Simulation summary

hexagonal KMo3Te3 (No. 176) / r²SCAN+rVV10 / mean specific surface energy of the Wulff polyhedron 0.38 J m⁻² / flatness of the Wulff construction 1 / crystal elongation from the Wulff construction 3.44 / particle sphericity from the Wulff construction 0.78 / formation energy of a 5 nm nanoparticle -0.478 eV per atom
orthorhombic Hf3Si4AsTe (No. 63) / r²SCAN / mean specific surface energy of the Wulff polyhedron 0.69 J m⁻² / fraction of the Wulff shape covered by the predominant {hkl} family 66 % / flatness of the Wulff construction 3.86 / crystal elongation from the Wulff construction 1.05 / particle sphericity from the Wulff construction 0.68 / formation energy of a 5 nm nanoparticle -0.542 eV per atom
Hf7Ta2C6Te3 (P63/mcm) / r²SCAN (remark: with most of the surface rearranged) / mean specific surface energy of the Wulff polyhedron 0.55 J m⁻² / fraction of the Wulff shape covered by the predominant {hkl} family 75 % / flatness of the Wulff construction 6.13 / crystal elongation from the Wulff construction 1 / particle sphericity from the Wulff construction 0.57 / formation energy of a 5 nm nanoparticle -0.742 eV per atom
monoclinic Ca2Gd3Bi3TeO13 (No. 12) / r²SCAN / mean specific surface energy of the Wulff polyhedron 0.47 J m⁻² / fraction of the Wulff shape covered by the predominant {hkl} family 41 % / flatness of the Wulff construction 1.25 / crystal elongation from the Wulff construction 1.68 / particle sphericity from the Wulff construction 0.81 / formation energy of a 5 nm nanoparticle -2.392 eV per atom
trigonal Ni2SnBr6 (No. 163) / r²SCAN+rVV10 / mean specific surface energy of the Wulff polyhedron 0.24 J m⁻² / fraction of the Wulff shape covered by the predominant {hkl} family 55 % / flatness of the Wulff construction 1 / crystal elongation from the Wulff construction 1.66 / particle sphericity from the Wulff construction 0.90 / formation energy of a 5 nm nanoparticle -0.604 eV per atom
tetragonal MnAlSi (No. 129) / r²SCAN / mean specific surface energy of the Wulff polyhedron 1.59 J m⁻² / flatness of the Wulff construction 1 / crystal elongation from the Wulff construction 1.11 / particle sphericity from the Wulff construction 0.94 / formation energy of a 5 nm nanoparticle -0.100 eV per atom
Sr2ThIr8PbGe2Si6 (P4/mmm) / r²SCAN / mean specific surface energy of the Wulff polyhedron 0.66 J m⁻² / fraction of the Wulff shape covered by the predominant {hkl} family 70 % / flatness of the Wulff construction 4.8 / crystal elongation from the Wulff construction 1 / particle sphericity from the Wulff construction 0.64 / formation energy of a 5 nm nanoparticle -0.645 eV per atom
orthorhombic La4Y8Ni8Cu4Si20SeS3 (No. 42) / r²SCAN / mean specific surface energy of the Wulff polyhedron 0.61 J m⁻² / fraction of the Wulff shape covered by the predominant {hkl} family 68 % / flatness of the Wulff construction 4.14 / crystal elongation from the Wulff construction 1.04 / particle sphericity from the Wulff construction 0.66 / formation energy of a 5 nm nanoparticle -0.868 eV per atom
tetragonal La2MgO2 (No. 139) / r²SCAN / mean specific surface energy of the Wulff polyhedron 0.62 J m⁻² / flatness of the Wulff construction 1.17 / crystal elongation from the Wulff construction 1 / particle sphericity from the Wulff construction 0.91 / formation energy of a 5 nm nanoparticle -2.327 eV per atom
orthorhombic Na2Si2O5 (No. 55) / r²SCAN / mean specific surface energy of the Wulff polyhedron 0.74 J m⁻² / fraction of the Wulff shape covered by the predominant {hkl} family 34 % / flatness of the Wulff construction 1.03 / crystal elongation from the Wulff construction 1.27 / particle sphericity from the Wulff construction 0.89 / formation energy of a 5 nm nanoparticle -2.542 eV per atom
orthorhombic NbWTe4 (No. 31) / r²SCAN+rVV10 / mean specific surface energy of the Wulff polyhedron 0.43 J m⁻² / fraction of the Wulff shape covered by the predominant {hkl} family 55 % / flatness of the Wulff construction 2.76 / crystal elongation from the Wulff construction 1.05 / particle sphericity from the Wulff construction 0.77 / formation energy of a 5 nm nanoparticle -0.204 eV per atom
orthorhombic VO (No. 59) / r²SCAN / mean specific surface energy of the Wulff polyhedron 1.43 J m⁻² / fraction of the Wulff shape covered by the predominant {hkl} family 65 % / flatness of the Wulff construction 1.04 / crystal elongation from the Wulff construction 1.03 / particle sphericity from the Wulff construction 0.82 / formation energy of a 5 nm nanoparticle -2.101 eV per atom
rhombohedral Ca4P2I (No. 166) / r²SCAN+rVV10 / mean specific surface energy of the Wulff polyhedron 0.52 J m⁻² / crystal elongation from the Wulff construction 1 / formation energy of a 5 nm nanoparticle -1.218 eV per atom
Li2WO4 (P-1) / r²SCAN / mean specific surface energy of the Wulff polyhedron 0.35 J m⁻² / fraction of the Wulff shape covered by the predominant {hkl} family 33 % / flatness of the Wulff construction 1.4 / crystal elongation from the Wulff construction 1.44 / particle sphericity from the Wulff construction 0.85 / formation energy of a 5 nm nanoparticle -2.359 eV per atom
VW4Sb (P4/nmm) / r²SCAN / mean specific surface energy of the Wulff polyhedron 0.40 J m⁻² / fraction of the Wulff shape covered by the predominant {hkl} family 88 % / flatness of the Wulff construction 15.09 / crystal elongation from the Wulff construction 1 / particle sphericity from the Wulff construction 0.35
trigonal NaHf2SnB3 (No. 164) / r²SCAN / mean specific surface energy of the Wulff polyhedron 0.70 J m⁻² / fraction of the Wulff shape covered by the predominant {hkl} family 74 % / flatness of the Wulff construction 5.1 / crystal elongation from the Wulff construction 1 / particle sphericity from the Wulff construction 0.60 / formation energy of a 5 nm nanoparticle -0.601 eV per atom